First-principles data

Compound  Symmetry  System  Functional  Remark  Result
Cl-precovered Ir(111) (7.8 × 10¹⁴ Cl cm⁻²): O2* → 2 O*  -  surface cell area 1.03 nm²  RPBE//rev-vdW-DF2  the layer rearranges into a higher form than its reference, and a lower one may exist; the search may have missed a lower arrangement of the layer  activation energy from the adsorbed reactant 0.18 eV; reverse Ea relative to isolated adsorbed products 1.08 eV; coverage-induced shift of the transition-state energy from its clean-surface value, both relative to the gas phase 0.96 eV
amorphous In-Ga-Zn-O (In:Ga:Zn = 1:3:6)  -  O atom (bonded to 1 Ga and 3 Zn; 3.21 Å from the defect) at an O vacancy (charge 0; the missing O was bonded to 1 Ga and 3 Zn; nearest metals Ga at 1.6 Å, Zn at 1.6 Å, Zn at 2.1 Å, Zn at 2.4 Å and Ga at 3.4 Å)  LAK on r²SCAN geometries  such values missed their lab check; a learned potential made the glass  ¹⁷O quadrupole coupling constant (C_Q) 2.56 MHz
reaction CH* → C* + H* on Al-terminated γ-TiAl(110) precovered with 15.3 Al per nm²  -  surface cell area 1.37 nm²  r²SCAN+rVV10//rev-vdW-DF2  not checked against measurements; the slab's lower magnetic state isn't used  reaction energy at infinite separation of the adsorbed species -0.29 eV
O vacancy with added SH near the interface of amorphous HfO2 on amorphous In2O3  -  distance from interface 1 into the amorphous In2O3: 0.6 Å  TASK  one site in one model; shallow levels aren't counted; the passivant doesn't stay bonded at the defect; includes a wider rearrangement of the stack; a more oxidized form may be more stable; its depth differs with its charge  lowest-formation-energy charge state with the Fermi level at the valence band edge of amorphous In2O3 6 e
extra iron atom in fluorosilicate glass (SiOF) with F content of 7%  -  q = +3, ensemble mean over amorphous models, lowest-energy site in each  r²SCAN  the glass is a bond-switching model  Bader partial charge of iron 1.88 e; M_tot 5 μB
4H-silicon carbide  -  pair made of a hydrogen interstitial and a germanium substitutional on silicon, Si k-site, spin moment 0 μB at q = +1, 1 μB at q = 0, not the ground-state structure at q = +1 but a metastable one  DD-r²SCAN + one-dimensional multiphonon theory with HSE06 coupling  one charge is never the lowest (negative U); one vibration describes it poorly; from an extrapolated curve; other routes probably dominate; such values missed their lab check badly, and real capture can be far faster  direct NMP electron capture cross section, 300 K, charge state +1 4.1e-15 cm²
MgZnSe2  P-4m2  Zr on Zn's site, an ordered alloy, with the pure elements as reservoirs  rev-vdW-DF2 with HSE06 band edges  not checked against measurements  formation energy (EF = Eg/2) -0.02 eV; thermodynamically stable charge state at EF = E_VBM + Eg/2 2 e
polar orthorhombic (Pca21) ZrO2  -  (011) film at +2% biaxial strain, uniform polarization reversal through the tetragonal structure  LDA  not checked against measurements  polarization reversal barrier 47.3 meV per formula unit; Ps = ΔP/2 along the c axis 51.9 μC cm⁻²
Pt monomer at a close-packed step on Rh(100)  -  -  transition-state theory on PBEsol  the same calculation in r2SCAN+rVV10 missed its lab check on barriers  terrace diffusion hop rate per path at 25 °C 7e-07 s⁻¹; terrace diffusion hop rate per path at 100 °C 0.0037 s⁻¹; terrace diffusion hop rate per path at 250 °C 63 s⁻¹; terrace diffusion hop rate per path at 400 °C 14000 s⁻¹
corundum-type gallia  -  phosphorus substitutional on oxygen, defect charge +5, off-center P resembling an interstitial next to a vacancy, scattering by free carriers excluded, 1e20 defects per cm³, mean over crystal directions  r²SCAN + T-matrix and Boltzmann transport  this method missed its lab check on dopants that give free carriers; the defect's scattering is probably a little low  κph at T = 200 K 14.2 W/m-K; κph at T = 400 K 8.15 W/m-K; κph at T = 600 K 5.92 W/m-K
bare (110) surface of rutile TiO2  -  ligand transfer O* + MoF6 → O-MoF5* + F*, which hands F to a top Ti atom (originally bonded to 5 O), 1.15 nm² surface cell  transition-state theory on r²SCAN+rVV10  not checked against measurements; a barrierless path may exist; sensitive to the slab's thickness  log10 of the rate of passing over the activation barrier in s⁻¹ per available site, gas reactant at 1 Torr, 250 °C 4.1; log10 of the rate of passing over the activation barrier in s⁻¹ per available site, gas reactant at 1 Torr, 350 °C 3.6
(101) face of α-cristobalite (SiO2) bearing 4.9 single silanols (≡Si–OH) per square nanometre  -  reaction O-H* + O-Mg(C5H5)* → (O)2Mg* + CpH (later ligand exchange; following O-H* + MgCp2 → O-Mg(C5H5)* + CpH; the grafted Mg is bonded to one O and one OH of the surface), 1.63 nm² supercell  HSE06-D3(BJ)//r²SCAN+rVV10 with a ωB97M-V cluster correction  r2SCAN+rVV10 missed its lab check on barriers; a lower path may exist; may be largely strain  activation energy 0.43 eV; activation barrier for the reverse reaction, starting from the adsorbed products 0.62 eV; effective barrier with desorption included (largest climb from any state to a later one along the reaction path) 0.93 eV
S-substituted amorphous Al2O3 (14.4 O/nm² replaced, initially bare surface)  -  1.11 nm² surface cell  HSE06//r²SCAN+rVV10  a rebuilt layer, which a real surface needn't reach; one patch of a glass that a learned potential made; the slab may be too thin  vacuum level offset between the modified and unmodified surfaces (modified minus unmodified), referenced to the bulk-like region of the slab 1.15 eV
a-Ga-Zn-O (cation ratio Ga:Zn = 1:1)  -  Ga atom (bonded to 4 O; 2.81 Å from the defect) at interstitial H (charge -1; as H on metal; nearest metals Zn at 1.6 Å, Zn at 1.7 Å, Ga at 2.8 Å, Ga at 3.3 Å and Zn at 3.4 Å)  r²SCAN  not checked against measurements; a learned potential made the glass; usually not the lowest form at this charge; includes a lasting rearrangement of the glass; without the cell's charged background, about 0.2 eV higher per unit of positive charge; with the core hole its sign may differ  initial-state Ga 1s core-level binding energy shift relative to the Ga average in the defect-free film -0.26 eV; initial-state Ga 1s core-level binding energy shift relative to the same atom in the defect-free structure -0.34 eV
shorted PbTiO3 FeCAP (P4mm phase, (001) orientation) with SrO-terminated SrRuO3(001) on both sides  -  17 cation planes thick, ending in TiO2, cubic perovskite SrRuO3 strained to fit the film, abrupt single-domain model, with Nb in place of all the outermost cations at its top interface, polarized away from the top interface, reached by spontaneous reversal from the opposite polarity, at the interface that the polarization points away from  r²SCAN+rVV10  not checked against measurements; the film reconstructed here  density of atomic contacts across the interface between film-side Nb and electrode-side O 6.6 per nm²; length of the shortest contact between niobium in the film and oxygen in the electrode 2.04 Å; interatomic distance averaged over Nb(film)···O(electrode) contacts 2.04 Å; density of atomic contacts across the interface between film-side O and electrode-side Sr 26.6 per nm²; length of the shortest contact between oxygen in the film and strontium in the electrode 2.82 Å; interatomic distance averaged over O(film)···Sr(electrode) contacts 2.82 Å
a-Ga-Zn-O (cation ratio Ga:Zn = 1:2)  -  O atom (bonded to 1 Ga and 2 Zn; 3.35 Å from the defect) at an O vacancy holding one H (charge +1; as H on metal; the missing O was bonded to 4 Zn; nearest metals Zn at 1.7 Å, Zn at 2.0 Å, Zn at 2.2 Å, Zn at 2.7 Å and Zn at 3.2 Å)  r²SCAN  such values missed their lab check; a learned potential made the glass  ¹⁷O quadrupole coupling constant (C_Q) 5.26 MHz; asymmetry ηQ of the quadrupole coupling tensor 0.33